Calculated properties

## Ge3Bi12Si2Te19 (space group Cm), close pair
MS0 results
calculated HOMO-LUMO energy gap ΔEHL: 0.089 eV

## TiO2(B) (space group C2/m), Se substituting for O (site 2 of 4), 1 in 24
optB88-vdW results
calculated largest energy gap near the Fermi level: 1.099 eV
calculated HOMO-LUMO energy gap ΔEHL: 1.099 eV
lab value: TiO2 (TiO2 (B), C2/m): band gap = 3.0 eV (n-type)

## Ta3GeN (space group Cmcm), As substituting for Ge, 1 in 6
TM results
remark: doubtful: it includes the strain energy of another functional's geometry
substitution energy E_sub: 0.20 eV

## tetragonal AlRh2Mg (space group P4/mmm)
DFT-r2SCAN results
a-axis length: 3.011 Å
c-axis lattice parameter: 6.132 Å
D_calc: 7.678 g/cm3
average nearest-neighbour interatomic distance: 2.597 Å
shortest interatomic distance d_min: 2.569 Å

## SnPtS3Se (space group Cm)
HISS+SOC results
calculated minimum direct band gap: 2.374 eV
hole effective mass mh* harmonically averaged over directions: 0.742 m_e

## Hf4CuP (space group P4/mcc), Zn substituting for Cu, 1 in 4
DFT-r2SCAN results
a-axis length: 6.451 Å
c-axis lattice parameter: 5.234 Å
mean dopant-site bond length (CN = 10): 2.764 Å
relative change in volume per atom: 0.501 %

## cubic Au (space group Im-3m), (311) surface plane, slab thickness = 12.2 Å
DFT-HSE06 results
WF: 5.20 eV
lab value: Au (Fm-3m): work function = 5.2 eV (clean surface, UPS)

## tetragonal Pt2HfMgSr (space group I-4m2), (100) surface plane, slab thickness = 8.7 Å
r2SCAN+SOC results
remark: doubtful: it includes the strain energy of another functional's geometry
E_surf: 1.24 J m-2

## rhombohedral CdI2 (space group R-3m), atomically thin sheet, 1-layer-thick film
r2SCAN+D3(BJ)-ATM results
ionisation energy: 6.65 eV

## orthorhombic GeSi5 (space group Pmn2_1), (010) surface plane, 11.6 Å layer with hydrogen surface passivation
DFT-HSE06 results
slab thickness between the outermost non-H nuclei: 9.607 Å
shortest distance between non-H atoms: 2.347 Å

## monoclinic InHg2Se (space group C2/m), (110) surface plane, slab thickness = 3.9 Å
DFT-HSE06 results
calculated minimum direct band gap: 1.229 eV

## monoclinic TiHfSi2O8 (space group Cm), neutral oxygen vacancy defect (site 2 of 8), cell size N_atoms = 36
DFT-HSE06 results
calculated largest energy gap near the Fermi level: 2.752 eV
calculated HOMO-LUMO energy gap ΔEHL: 0.969 eV
total spin magnetic moment of the cell: 0.000 μ_B
maximum local spin moment: 0.547 μ_B

## ZrTiGe2O8 (space group Cm), neutral O vacancy (site 2 of 8), 36-atom cell, from the pure elements
MS1 results
remark: doubtful: it includes the strain energy of another functional's geometry
formation energy: 3.06 eV

## tetragonal W3Ta5 (space group P4/mmm), (110) surface plane, slab thickness = 4.6 Å
r2SCAN+SOC results
E_surf: 2.93 J m-2

## tetragonal PtRhIr2 (space group P4/mmm), neutral antisite platinum on the iridium sublattice, cell size N_atoms = 32
DFT-HSE06 results
DOS within ~0.4 eV of EF: 1.001 states/eV per atom

## monoclinic Ag3RbSe2 (space group C2/m), (100) surface plane, slab thickness = 15.0 Å
DFT-r2SCAN results
ionisation energy: 4.07 eV

## cubic Ag16Ca6N (space group Im-3m), cadmium-for-calcium substitution, substitution level 1/12
DFT-r2SCAN results
substitution energy E_sub: 1.27 eV

## tetragonal SnV (space group I4/mmm), (110) surface plane, slab thickness = 9.0 Å
DFT-r2SCAN results
average nearest-neighbour interatomic distance: 2.543 Å
geometric slab thickness excluding atomic radii: 7.287 Å
shortest interatomic distance d_min: 2.347 Å

## TaNi2Te3 (space group P21/m)
rVV10 results
formation energy from the elements: -0.28 eV atom⁻¹

## rhombohedral ordered InP0.25As0.75 (space group R-3m), neutral phosphorus vacancy defect, cell size N_atoms = 32
DFT-r2SCAN results
DOS within ~0.4 eV of EF: 0.375 states/eV per atom

## monoclinic Ir8Fe3 (space group C2/m), (100) surface plane, slab thickness = 8.1 Å
HISS results
calculated bandgap: 0.00 eV

## tetragonal TlLi2I3 (space group P-4m2), mercury-for-thallium substitution, substitution level 1/4
DFT-r2SCAN results
a-axis length: 4.504 Å
c-axis lattice parameter: 10.83 Å
mean dopant-site bond length (CN = 8): 3.638 Å
relative change in volume per atom: 5.229 %

## MnCoGe (space group P63/mmc), (10-10) surface, 10.4 Å film
DFT (LDA) results
net magnetization: 1.00 μ_B/atom

## monoclinic Pt2SSe2Te (space group Cm)
HSE06+D3(BJ) results
formation energy from the elements: -0.46 eV atom⁻¹

## tetragonal AlGaAu2Y (space group P4/nmm)
r2SCAN-L results
DOS within ~0.4 eV of EF: 0.441 states/eV per atom

## ordered PtS0.75Se1.25, bismuth-for-platinum substitution (site 4 of 4) in a sheet, doped with 25% bismuth
DFT (LDA) results
remark: doubtful
total spin magnetic moment of the cell: 0.000 μ_B
maximum local spin moment: 0.000 μ_B

## FeNi4Al3 (space group Cmmm)
MS-PBEl results
remark: not the ground state
net magnetization: 0.39 μ_B/atom

## As4Te3S3 (space group Cm)
DFT (LDA) results
hole effective mass mh* harmonically averaged over directions: 0.809 m_e

## Sr6ZnIn (space group C2/m), neutral Sr-on-In antisite, 32-atom cell, from the pure elements
BEEF-vdW results
remark: doubtful: it includes the strain energy of another functional's geometry
formation energy: 1.90 eV

## triclinic InAg3La3 (space group P-1), (001) surface plane, slab thickness = 14.6 Å
vdW-DF3-opt1 results
remark: doubtful: it includes the strain energy of another functional's geometry
E_surf: 0.90 J m-2

## monoclinic ZnCu2SiSTe3 (space group Cm), cadmium-for-zinc substitution, substitution level 1/4
DFT-r2SCAN results
substitution energy E_sub: 0.07 eV

## rhombohedral La2Se3 (space group R-3c), (0001) surface plane, slab thickness = 6.5 Å
MS0 results
ionisation energy: 4.50 eV